Q: What does PBE+D3(BJ) give for TaMo3Se8 (tantalum molybdenum selenide) (space group Imm2) (remark: doubtful)?
A: The N(E) within ~0.4 eV of EF is 0.271 states/eV per atom.

Task: estimate the PBEsol result for PdNi7Si8 (palladium nickel silicide) (space group Cm) (-3% biaxial strain in the (001) plane, other dimensions held).
Answer: N(E) within ~0.4 eV of EF 0.270 states/eV per atom, E(ε) − E(0) 32.64 meV per atom and mean in-plane normal stress in the tension-positive convention -15.23 GPa

Q: What does r²SCAN give for Hf2Zr3VN6 (space group C2) (-3% uniaxial strain along [010])?
A: The N(E) within ~0.4 eV of EF is 0.361 states/eV per atom, the E(ε) − E(0) is 11.33 meV per atom and the uniaxial tensile stress (negative in compression) is -10.89 GPa.

Q: What does PBEsol give for Ta3WC4 (tantalum tungsten carbide) (space group C2/m) (C2/m order with 46% unlike pairs)?
A: The N(E) within ~0.4 eV of EF is 0.290 states/eV per atom.

Task: estimate the r²SCAN result for ordered Ge0.5Si4.5C (space group Cm).
Answer: N(E) within ~0.4 eV of EF 0.086 states/eV per atom

Task: estimate the PBEsol result for FeZrN2Cl (space group F222) (remark: doubtful).
Answer: N(E) within ~0.4 eV of EF 0.441 states/eV per atom

Task: estimate the PBEsol result for HfTaNbN3 (space group P21/m) (-2.4% uniaxial strain along [100]).
Answer: N(E) within ~0.4 eV of EF 0.310 states/eV per atom, E(ε) − E(0) 6.554 meV per atom and uniaxial tensile stress (negative in compression) -7.919 GPa

Task: estimate the r²SCAN result for ZrPt7Si8 (zirconium platinum silicide) (space group Pm).
Answer: N(E) within ~0.4 eV of EF 0.323 states/eV per atom

Q: What does LAK give for LiNbS2 (lithium niobium sulfide) (space group P-6m2) (-1% biaxial strain in the (0001) plane)?
A: The N(E) within ~0.4 eV of EF is 0.308 states/eV per atom.

Task: estimate the rev-vdW-DF2 result for AlBNAs (space group P3m1).
Answer: N(E) within ~0.4 eV of EF 0.252 states/eV per atom

Q: What does r²SCAN give for Ta2Nb2TiMoN6 (space group P-6)?
A: The N(E) within ~0.4 eV of EF is 0.130 states/eV per atom.

Q: What does WC give for intermetallic TiAl5 (space group P-3m1)?
A: The N(E) within ~0.4 eV of EF is 0.536 states/eV per atom.

Task: estimate the PBE+rVV10L result for Ti2CdSi (titanium cadmium silicide) (space group P4/mmm).
Answer: N(E) within ~0.4 eV of EF 0.770 states/eV per atom

Q: What does PBEsol give for Sr2Cu3O4Br2 (space group I4/mmm) (remark: doubtful)?
A: The N(E) within ~0.4 eV of EF is 0.250 states/eV per atom.

Q: What does PBEsol give for ordered Ta0.5Nb0.5N (space group P3m1) (-2% uniaxial strain along [11-20])?
A: The N(E) within ~0.4 eV of EF is 0.182 states/eV per atom, the E(ε) − E(0) is 7.482 meV per atom and the uniaxial tensile stress (negative in compression) is -11.30 GPa.

Q: What does optB86b-vdW give for NbSeS (space group P-6m2) (remark: doubtful)?
A: The N(E) within ~0.4 eV of EF is 0.701 states/eV per atom.

Q: What does LDA give for intermetallic CrFeCuGa (space group P4mm)?
A: The N(E) within ~0.4 eV of EF is 0.946 states/eV per atom and the largest on-site spin moment is 2.685 Bohr magnetons.

Q: What does RPBE give for CrB2 (chromium boride) (space group P63/mmc) (at 8 GPa)?
A: The N(E) within ~0.4 eV of EF is 0.369 states/eV per atom.

Q: What does r2SCAN+rVV10 give for Zr5TiN6 (space group C2/m) (+4.5% uniaxial strain along [001])?
A: The N(E) within ~0.4 eV of EF is 0.353 states/eV per atom.

Task: estimate the WC result for Sn6O (tin oxide) (space group P-31c).
Answer: N(E) within ~0.4 eV of EF 0.469 states/eV per atom

Q: What does PW91 give for ordered IrPdGe0.25Si1.75 (space group Pm)?
A: The N(E) within ~0.4 eV of EF is 0.234 states/eV per atom.

Task: estimate the LDA result for La3Ni4Si4 (lanthanum nickel silicide) (space group Immm).
Answer: N(E) within ~0.4 eV of EF 0.794 states/eV per atom

Q: What does r²SCAN give for intermetallic Cd3Pr (space group R-3m) (remark: doubtful)?
A: The N(E) within ~0.4 eV of EF is 0.957 states/eV per atom.

Task: estimate the PBEsol result for La3Ga2Al2Cl (space group Cm) (-0.8% uniaxial strain along [010]).
Answer: N(E) within ~0.4 eV of EF 0.437 states/eV per atom, E(ε) − E(0) 0.579 meV per atom and uniaxial tensile stress (negative in compression) -0.899 GPa

Q: What does vdW-DF-cx give for ordered MoS0.75Te1.25 (space group Pm)?
A: The N(E) within ~0.4 eV of EF is 0.368 states/eV per atom.

Task: estimate the PBE result for MoPt2Si3 (space group Pmc21) (-1.5% uniaxial strain along [001], other dimensions held).
Answer: N(E) within ~0.4 eV of EF 0.198 states/eV per atom

Q: What does PBEsol give for Ta3NbC2 (space group P2/m)?
A: The N(E) within ~0.4 eV of EF is 0.330 states/eV per atom.

Task: estimate the PBEsol result for HgSi4 (mercury silicide) (space group Fmmm).
Answer: N(E) within ~0.4 eV of EF 0.335 states/eV per atom and maximum zone-centre vibrational frequency of the computational cell 433.9 cm-1

Q: What does PW91 give for intermetallic Pd4Ni3 (space group R-3m) (spins alternating (11-20) planes) (remark: doubtful)?
A: The N(E) within ~0.4 eV of EF is 1.716 states/eV per atom.

Q: What does PBE give for PdS2 (space group Pbca)?
A: The N(E) within ~0.4 eV of EF is 0.221 states/eV per atom.

Q: What does PBE give for ordered ReS0.25Se1.25Te0.5 (space group Pm)?
A: The N(E) within ~0.4 eV of EF is 0.299 states/eV per atom.

Task: estimate the PBE result for rhombohedral Bi (space group R-3m) (remark: doubtful).
Answer: N(E) within ~0.4 eV of EF 0.204 states/eV per atom